First-principles data

Sc(0001)/LiF(110) interface
functional: r2SCAN+rVV10
remark: this method failed a lab check: a work of adhesion's change between two substrates
work of separation: 0.870 J/m²
work of adhesion (at most twice the metal's surface energy): 0.874 J/m²
contact angle: 115 degrees

orthorhombic B2OSc2 [Amm2]
functional: r2SCAN
bulk modulus: 140 GPa

Ta8Ni7B6 [P-6]
functional: r2SCAN
density: 12.51 g/cm³
energy above competing phases: 360 meV/atom
cohesive energy: 6.64 eV/atom
states at Fermi level: 0.79 per eV per atom

BaF2(111) (Fm-3m)/BaMg2As2(0001) (P-3m1) heterojunction, fit 2
functional: r2SCAN+rVV10 with HSE06 band edges
valence offset (film less substrate): -5.65 eV
conduction offset (film less substrate): 1.61 eV

In0.25Al0.75N/Al0.625Ga0.375N on GaN(10−10)
functional: HSE06 + SOC
calculated second layer's gap: 4.29 eV

tetragonal B2Co4Mn5 [I41/amd]
functional: r2SCAN
magnetic moment: 1.76 μB/atom

Fm-3m NaBr(100) on Fd-3m Si(100)
functional: r2SCAN+rVV10
work of separation: 0.368 J/m²
shortest distance across: 2.49 Å
interface dipole: -1.32 eV

R-3c Fe2O3(01-12) on P3121 GeO2(10-10)
functional: r2SCAN+rVV10 with HSE06 band edges
valence offset (film less substrate): 1.66 eV
conduction offset (film less substrate): -0.331 eV

orthorhombic Be2Ni2OsTm [Cmmm], species: Mg, start: crystal
functional: LDA
remark: the crystal is unstable
energy given off on taking up solid Mg: 0.32 eV per Mg atom

Fm-3m MgS(100) on I41/amd In2S3(001)
functional: r2SCAN+rVV10
work of separation: 1.00 J/m²
shortest distance across: 2.55 Å
interface dipole: -0.588 eV

MgI2(0001) (P-3m1) covered by Co2FeAl(111) (Fm-3m)
functional: r2SCAN+rVV10
remark: this method failed a lab check: work of separation
work of separation: 0.479 J/m²

KBr(100) (Fm-3m)/HgCdTe2(001) (P-4m2) [zincblende (100)] heterojunction
functional: r2SCAN+rVV10 with HSE06 band edges
valence offset (film less substrate): -2.16 eV
conduction offset (film less substrate): 2.92 eV

Cr(110)/MgGa2O4(001) interface
functional: r2SCAN+rVV10
spacing: 1.17 Å

InxGa1−xN (x = 0.125)/AlN heterojunction, (0001) orientation, at the in-plane lattice constant of GaN
functional: HSE06 + SOC
remark: this method failed a lab check: barrier for holes
hole barrier from the first layer into the second: 0.619 eV

InS(010) (Pnnm) covered by ZnSe(110) (F-43m)
functional: r2SCAN+rVV10
work of separation: 0.769 J/m²
shortest distance across: 2.26 Å
interface dipole: -0.996 eV

C(110) (Fd-3m) covered by YB12(100) (Fm-3m), fit 2
functional: r2SCAN+rVV10
shortest distance across: 1.61 Å
interface dipole: -0.783 eV

monoclinic O19Zn20 [Pm]
functional: r2SCAN
density: 5.81 g/cm³
energy above competing phases: 18 meV/atom
cohesive energy: 3.72 eV/atom

Ba2TiO4(10-1) (P21/c) covered by LiI(110) (Fm-3m)
functional: r2SCAN+rVV10
work of separation: 1.00 J/m²
shortest distance across: 1.83 Å
interface dipole: 1.54 eV

Ho(0001) (P63/mmc) covered by Rh(111) (Fm-3m)
functional: r2SCAN+rVV10
work of separation: 4.91 J/m²
shortest distance across: 2.43 Å
contact potential: 1.83 eV

a-Al0.9Si0.1O0.34N0.8/4H-SiC heterojunction
functional: dielectric-dependent PBE0
remark: a learned potential made the glass
calculated insulator gap: 4.52 eV

cubic ordered MgTe0.125S0.875 [F-43m]
functional: r2SCAN
shear modulus: 20 GPa
Young's modulus: 53 GPa

Nb2PdS6 bilayer
functional: r2SCAN+rVV10
remark: this method failed a lab check: work of separation
work of separation: 0.347 J/m²

LiI(100) (Fm-3m) covered by NaBr(100) (Fm-3m)
functional: r2SCAN+rVV10
work of separation: 0.424 J/m²
shortest distance across: 2.83 Å
interface dipole: -0.638 eV

NaBr(100) (Fm-3m)/Sb2Se3(100) (Pnma) heterojunction
functional: r2SCAN+rVV10 with HSE06 band edges
valence offset (film less substrate): -1.40 eV
conduction offset (film less substrate): 2.59 eV

KZnF3(110) (Pm-3m) covered by AcH2(110) (Fm-3m)
functional: r2SCAN+rVV10 with HSE06 band edges
remark: this method failed a lab check: a barrier's change between two metals on one substrate
electron barrier: 0.768 eV
hole barrier: 5.61 eV

PrOI(001) (P4/nmm)/CuAlO2(10-10) (P63/mmc) heterojunction
functional: r2SCAN+rVV10 with HSE06 band edges
remark: 4f levels left out
valence offset (film less substrate): -0.637 eV
conduction offset (film less substrate): 0.181 eV

Ru(0001) (P63/mmc) covered by Al(111) (Fm-3m), fit 2
functional: r2SCAN+rVV10
work of separation: 5.10 J/m²
shortest distance across: 2.60 Å
contact potential: -1.01 eV

orthorhombic O4SiV2 [Imma]
functional: r2SCAN
shear modulus: 88 GPa
Young's modulus: 229 GPa

InPO4(010) (Cmcm) covered by Al2O3(01-12) (R-3c)
functional: r2SCAN+rVV10
work of separation: 0.776 J/m²
shortest distance across: 1.85 Å
interface dipole: 0.240 eV

CaO(100) (Fm-3m) covered by SrTe(100) (Fm-3m)
functional: r2SCAN+rVV10
work of separation: 0.576 J/m²
shortest distance across: 2.68 Å
interface dipole: 1.17 eV

CuAlO2(01-12) (R-3m) covered by NiS(11-20) (R3m)
functional: r2SCAN+rVV10
shortest distance across: 2.27 Å
interface dipole: 0.555 eV

a-P0.8Al0.2O2.3/GaN heterojunction
functional: r2SCAN
remark: a learned potential made the glass
insulator density: 1.95 g/cm³
insulator's optical permittivity: 1.97